DFT results

r2SCAN+U predicts that LuY7Cr8Te8O48 in P-1 has a bulk modulus of 163 GPa.

r2SCAN meta-GGA gives tetragonal Sc5GeS4 in I4/m, #87 a bulk modulus of 98 GPa.

DFT (PBEsol) gives monoclinic Ta5VC6 in C2/m, #12 a bulk modulus of 336 GPa.

r2SCAN meta-GGA predicts that Cu6TaNbSe8 in F-43m has a bulk modulus of 38 GPa.

r2SCAN+U+rVV10 predicts that 2H-YCuO2 in P63/mmc, #194 has a bulk modulus of 129 GPa.

r2SCAN+rVV10 predicts that rhombohedral ZnSnBiSb in R3m, #160 has a bulk modulus of 45 GPa.

r2SCAN+rVV10 predicts that tetragonal Ca5Ge3 in I4/mcm, #140 has a bulk modulus of 43 GPa.

r2SCAN meta-GGA gives Hf4MnN2 in Cmcm a bulk modulus of 176 GPa.

r2SCAN meta-GGA gives rhombohedral ScZr2NbC4 in R-3m, #166 a bulk modulus of 226 GPa.

r2SCAN meta-GGA gives tetragonal PdCu2 in I4/mmm, #139 a bulk modulus of 171 GPa.

r2SCAN meta-GGA gives rhombohedral CdGaSbTe in R3m, #160 a bulk modulus of 45 GPa.

r2SCAN meta-GGA predicts that tetragonal Tm4HfN5 in I4/m, #87 has a bulk modulus of 206 GPa.

r2SCAN meta-GGA predicts that monoclinic Sn3GeO5 in P21, #4 has a bulk modulus of 37 GPa.

r2SCAN+rVV10 predicts that tetragonal Y3SbTe2 in I4/mmm, #139 has a bulk modulus of 67 GPa.

r2SCAN+rVV10 gives LiZrSb in P4/nmm a bulk modulus of 76 GPa.

r2SCAN+rVV10 predicts that orthorhombic Dy2AsS in Pmmn, #59 has a bulk modulus of 95 GPa.